Task: estimate the B2GP-PLYP-D3(BJ)//ωB97X-D3(BJ) result for the gas-phase dissociative ionization e⁻ + SiH2(SMe2) → SiH(SMe2) + H⁺ + 2 e⁻ (remark: not checked against measurements).
Answer: thermodynamic threshold (T = 0 K) 16.74 eV

Q: What does B2GP-PLYP-D3(BJ)//ωB97X-D3(BJ) give for gaseous WF5(NHtBu) (name: (tert-butylamido)pentafluorotungsten) (remark: not checked against measurements; the ion is at best metastable)?
A: The adiabatic ionisation potential (AIP) is 9.43 eV.

Task: estimate the CCSD(T)//ωB97X-D3(BJ) result for gaseous TaO2Br (name: bromodioxotantalum) (remark: not checked against measurements).
Answer: vertical ionization potential 10.78 eV, adiabatic ionisation potential (AIP) 10.48 eV, vertical electron affinity 2.60 eV, EA_ad 2.78 eV and VDE of the anion 2.92 eV

Q: What does binary-encounter-Bethe (BEB) theory on Hartree-Fock orbitals with an ωB97M-V threshold give for gaseous SbO2(OH) (name: hydroxodioxoantimony) (remark: not checked against measurements)?
A: The total electron-impact ionization cross section at 12 eV is 0.0434 Å², the total electron-impact ionization cross section at 15 eV is 0.462 Å², the total electron-impact ionization cross section at 20 eV is 1.93 Å², the total electron-impact ionization cross section at 30 eV is 4.38 Å², the total electron-impact ionization cross section at 50 eV is 6.72 Å² and the total electron-impact ionization cross section at 70 eV is 7.51 Å².

Task: estimate the r2SCAN+rVV10//rev-vdW-DF2 result for *Al(CH₃)F₂ → *Al(CH₃)F + *F on RuAl(100) (Al-terminated) (remark: this method puts whole depositions too far uphill).
Answer: ΔEr (each adsorbed species calculated separately) 1.04 eV

Task: estimate the RPBE//r2SCAN+rVV10 result for the etch step (*O)3SiCl + Cl2(g) → (*O)2SiCl2 + *OCl (Cl2 breaking the Si-O back bond) on a-SiO₂ surface with OH coverage of 4.1 nm⁻² (at the silicon atom originally bound to oxygen at 1.61, 1.63 and 1.64 Å and to chlorine at 2.01 Å, with the 1.64 Å bond being cleaved, 1.45 nm² slab model) (remark: r2SCAN+rVV10 missed its lab check on barriers; a lower path may exist; one patch of a glass that a learned potential made; one site of one small amorphous model; the surface is metastable, as it has a lower form).
Answer: intrinsic activation barrier (referenced to the adsorbed reactants) 2.73 eV, transition-state energy relative to the separated reactants 2.79 eV, reverse activation barrier 2.29 eV and overall reaction barrier, taken as the greatest climb from any state to one after it 2.79 eV

Task: estimate the transition-state theory with Eckart tunneling on ωB97M-V//ωB97X-D3(BJ) result for the gas-phase abstraction Ta((CH3)3CN)(N(CH3)2)3 + H → Ta(CH3C(CH2)(CH3)N)(N(CH3)2)3 + H2 (remark: not checked against measurements).
Answer: log₁₀ of the rate coefficient in cm³ molecule⁻¹ s⁻¹ at 100 °C in the high-pressure limit -15.8, log₁₀ of the rate coefficient in cm³ molecule⁻¹ s⁻¹ at 200 °C in the high-pressure limit -14.6, log₁₀ of the rate coefficient in cm³ molecule⁻¹ s⁻¹ at 300 °C in the high-pressure limit -13.8 and log₁₀ of the rate coefficient in cm³ molecule⁻¹ s⁻¹ at 400 °C in the high-pressure limit -13.2

Q: What does r2SCAN ΔSCF on r2SCAN+rVV10 geometries give for a surface Ru atom (bonded to H and 9 Ru, and to C of the adsorbate; level with the adsorbate-free surface's top heavy atom; one of 3 alike) beside reacted RuCp2 (split into C10H9Ru (on Ru) and H (on Ru)) on clean (0001) surface of ruthenium (adsorption density 0.99 nm⁻²) (remark: its lab check passed, but had no case like this; other products may be lower)?
A: The Ru 3d5/2 core-level binding energy relative to EF (calibrated against one experimental peak) is 279.80 eV, the Ru 3d5/2 binding energy shift relative to the substrate peak is -0.20 eV, the initial-state component of the Ru 3d5/2 binding energy shift with respect to the substrate line is -0.18 eV and the final-state relaxation term in BE(Ru 3d5/2) − BE(substrate Ru 3d5/2) is -0.02 eV.

Task: estimate the rev-vdW-DF2 result for CH₃N(CH)CCH on the mixed aluminum/cobalt-terminated CoAl (110) surface.
Answer: sum of net atomic Bader charges over the adsorbate -1.46 e, adsorption-induced work function shift Δφ for a surface area of 0.91 nm² per adsorbate -1.26 eV and highest unscaled harmonic adsorbate frequency ω_max 3053 cm⁻¹

Q: What does r2SCAN on r2SCAN+rVV10 geometries give for the reaction B-O + NH3 → B-NH2 + H-O of one molecule with one B-O bond in BPSG dielectric containing three boron and two phosphorus atoms per 14 silicon atoms (represented by Si₂₈B₆P₄O₇₅) (breaking one 1.36 Å bond picked to give a low-energy product, where the target B has 3 bonds to O and the outgoing O has 1 to B and 1 to Si, meeting at 149°) (remark: barely checked against measurements; the glass is a bond-switching model; probably about 0.2 eV too low, to judge by coupled cluster on molecules)?
A: The energy of the transition state with respect to the separated reactants (free molecule and glass) is 0.86 eV and the energy barrier relative to the most stable pre-reaction complex at the bond is 1.55 eV.

Q: What does r2SCAN give for a Ga atom (bonded to 4 O; 3.11 Å from the defect) at interstitial H (charge -1; as a hydroxyl; nearest metals Zn at 2.4 Å, Ga at 2.5 Å, Ga at 2.7 Å, Zn at 2.9 Å and Zn at 2.9 Å) in InGaZnO₄ with an amorphous structure (remark: not checked against measurements; a learned potential made the glass; it may ionize in a larger cell; metals trap two of the electrons, and in HSE06 such forms are almost never as stable as charge +1; without the cell's charged background, about 0.2 eV higher per unit of positive charge; with the core hole its sign may differ)?
A: The initial-state Ga 1s core-level shift (CLS) from the mean Ga binding energy in the defect-free film is -0.09 eV and the Ga 1s binding energy shift in the initial-state approximation, relative to the same atom without the defect is -0.02 eV.

Q: What does r2SCAN+rVV10//rev-vdW-DF2 give for the surface reaction CH₃C(CH₂)(CH₃)N_ads → CH₃C(CH₃)N_ads + CH₂_ads over Mo(321) (remark: the same calculation in rev-vdW-DF2 missed its lab check)?
A: The Ea from the adsorbed reactant is 0.80 eV.

Q: What does G₀W₀@r2SCAN + r2SCAN relaxation energies give for Au on Ga's site in β-Ga2O3 (space group C2/m) (on the 4i site with 6 O neighbours at a mean 2.00 Å) (remark: spin-orbit coupling matters here, and is left out; less sure for a partly filled d or f shell; the host's gap may be too narrow; not converged with the cell's size; not checked against measurements)?
A: The (+/0) CTL above the VBM is 2.28 eV, the (0/-) CTL above the VBM is 3.37 eV and the (-/2-) CTL above the VBM is 3.71 eV.

Q: What does HSE06 (relaxed in HSE06) + transition-state theory with r2SCAN prefactors give for interstitial H in amorphous Ga-Zn oxide (Ga:Zn = 5:1) (mean over sites) (remark: a learned potential made the glass; not checked against measurements)?
A: The log10 of the rate in Hz at 100 °C for the lowest-barrier hop that takes H off a metal and into a hydroxyl, charge -1 is -3.0, the log10 of the rate in Hz at 250 °C for the lowest-barrier hop that takes H off a metal and into a hydroxyl, charge -1 is 1.6 and the log10 of the rate in Hz at 400 °C for the lowest-barrier hop that takes H off a metal and into a hydroxyl, charge -1 is 4.3.

Task: estimate the r2SCAN+rVV10 result for the reaction AlI2* + F* + HI(g) → AlI3* + HF(g) at a top Al atom (originally bonded to 5 F) on amorphous AlF3 (1.39 nm² cell) (remark: not checked against measurements; a state may be metastable; one site of one small amorphous model).
Answer: ligand uptake energy (negative = exothermic) 1.59 eV

Task: estimate the B3LYP-D4/C-PCM result for the third intermediate in the aqueous cleavage of the Al-O bond of Al(OH)2(H2O)-OAl(OH)2(H2O) (a cluster model of Al2O3) by HO2⁻ (keeping its O-O bond) (3 further explicit waters, etchant at 1 mol/L, a path on which the metal first binds the new group; at this point: with the bond whole and a new group other than water on the metal).
Answer: Al-O bond distance (bond to the leaving group) 1.802 Å